tetragonal Mg5Au4Sn in P4/mmm, tetragonal by r2SCAN → volume-normalised absorption cross-section of a small spherical particle in water over 400–700 nm 10 μm²/μm³, volume-normalised absorption cross-section of a small spherical particle in water over 700–1350 nm 1.4 μm²/μm³
Y5Pd2Al4 in Pbam by r2SCAN → mean atomic volume 23 Å^3/atom
triclinic LiMn2SnO6 in P1, triclinic by r2SCAN+U → opposite-spin valence band edge below the VBM 1.48 eV, spin splitting between the conduction band edges 2.06 eV
KTcBr6Cl in P1 by HSE06 → computed smallest direct band-gap energy E_g,dir 2.30 eV
cubic K2InPuO6 in Fm-3m, cubic by r2SCAN+U → abs(m_spin) on Pu (SOC) 1.14 μB
triclinic BiInTa2O8 in P-1, triclinic by r2SCAN → stiffness coefficient c45 3.0 GPa, stiffness coefficient c46 4.2 GPa, stiffness coefficient c56 2.4 GPa
monoclinic C6H6Au2N4Sn in C2/c, monoclinic by r2SCAN+rVV10 shifted to the HSE06 gap → zero-frequency electronic refractive index 1.87, high-frequency dielectric constant ε_∞ 3.49, n at 589 nm 1.98, Δn (long-wavelength limit) 0.177, refractive-index anisotropy at 589 nm 0.243, constringence 6.1
orthorhombic Ca4Cu3Al in Pmm2, orthorhombic by r2SCAN → ħω_p (intraband, unscreened) 4.00 eV, unscreened plasma energy (minimum over polarisation directions) 2.98 eV, first (lowest) plasmon energy 10.50 eV, negative of the ratio of the real to the imaginary part of the permittivity at 633 nm 1.1, absorptance averaged over the solar spectrum in the opaque limit 30 %, light transmittance τ_v of a 10 nm layer 45 %
CdBeS2 in Pna21 by r2SCAN → dE_g/dP 44.2 meV/GPa, computed V(dE_g/dV) -3.37 eV, computed volume deformation potential of the minimum direct band gap -3.37 eV, bulk modulus (K) 76.3 GPa
filled skutterudite CaFe4As12 by r2SCAN → zz component of the Ca electric-field-gradient tensor in its principal axis system 0.00 ×10²¹ V/m², zz component of the Fe electric-field-gradient tensor in its principal axis system 5.13 ×10²¹ V/m², iron electric field gradient (EFG) asymmetry parameter 0.00, zz component of the As electric-field-gradient tensor in its principal axis system -15.1 ×10²¹ V/m², arsenic electric field gradient (EFG) asymmetry parameter 0.42, absolute value of eQV_zz/h at the arsenic nucleus 113 MHz
tetragonal Ta3Te2 in I4/mmm, tetragonal by r2SCAN+rVV10 → zz component of the Te electric-field-gradient tensor in its principal axis system 9.11 ×10²¹ V/m², tellurium electric field gradient (EFG) asymmetry parameter 0.00
C15H22N2 in P21 by r2SCAN + spin-orbit coupling → valence-band spin splitting 0.00 meV, conduction-band spin splitting Δ_c 0.00 meV
rhombohedral Y3ZrIr8 in R3m, rhombohedral by r2SCAN → modulus of rigidity (G) 98.6 GPa, elastic modulus (E) 258 GPa, ν 0.31, crystal density 14.9 g/cm3, bulk modulus (K) 225 GPa, elastic anisotropy (universal index) 0.24
orthorhombic Y4AlSi3 in Pmm2, orthorhombic by r2SCAN → stiffness coefficient c11 173 GPa, stiffness coefficient c12 59.6 GPa, stiffness coefficient c13 27.3 GPa, stiffness coefficient c22 151 GPa, stiffness coefficient c23 43.8 GPa, stiffness coefficient c33 187 GPa
Ba2Au3In4Sn in P-4m2 by r2SCAN → ħω_p (intraband, unscreened) 4.22 eV, unscreened plasma energy (minimum over polarisation directions) 3.01 eV, first (lowest) plasmon energy 10.42 eV, negative of the ratio of the real to the imaginary part of the permittivity at 633 nm 0.43, absorptance averaged over the solar spectrum in the opaque limit 38 %, light transmittance τ_v of a 10 nm layer 31 %
Co2Ni3 in R-3m by r2SCAN → mean Bader basin volume V_Bader of Co 10.5 Å³, mean Bader basin volume V_Bader of Ni 10.7 Å³
triclinic PtGe3P2 in P1, triclinic by r2SCAN shifted to the HSE06 gap → zero-frequency electronic refractive index 4.36, high-frequency dielectric constant ε_∞ 19.0, n at 589 nm 4.80, Δn (long-wavelength limit) 0.330, refractive-index anisotropy at 589 nm 0.952, direct optical absorption onset E_onset at 1 μm⁻¹ 0.97 eV
ZrSi2 in Cmcm by r2SCAN → ħω_p (intraband, unscreened) 3.73 eV, unscreened plasma energy (minimum over polarisation directions) 2.64 eV, first (lowest) plasmon energy 18.33 eV, absorptance averaged over the solar spectrum in the opaque limit 46 %, light transmittance τ_v of a 10 nm layer 18 %, spectral width of the indefinite-permittivity range 0.00 eV
monoclinic MgRh2Cu in C2/m, monoclinic by r2SCAN → N_4d(E_F) of Rh in states/(eV·Rh atom) 1.05, N_3d(E_F) of Cu in states/(eV·Cu atom) 0.23
hexagonal BaAl2O4 in P63 by r2SCAN → modulus of rigidity (G) 41.8 GPa, elastic modulus (E) 109 GPa, ν 0.30, crystal density 4.07 g/cm3, bulk modulus (K) 91.9 GPa, elastic anisotropy (universal index) 0.02
triclinic La2Co in P-1, triclinic by r2SCAN → zz component of the Co electric-field-gradient tensor in its principal axis system 10.5 ×10²¹ V/m², cobalt electric field gradient (EFG) asymmetry parameter 0.43, absolute value of eQV_zz/h at the cobalt nucleus 107 MHz, highest zero-field quadrupole resonance frequency of the Co nuclei 22.5 MHz
NiRh2 in P4/nmm by r2SCAN → volume-normalised absorption cross-section of a small spherical particle in water over 400–700 nm 7.7 μm²/μm³, volume-normalised absorption cross-section of a small spherical particle in water over 700–1350 nm 1.7 μm²/μm³
Ba2BiSbS5 in Cmc21 by r2SCAN+rVV10 → formation energy from the elements -1.3 eV atom⁻¹
tetragonal Ti4WCo5 in P4/mmm, tetragonal by r2SCAN → formation energy from the elements -0.3 eV atom⁻¹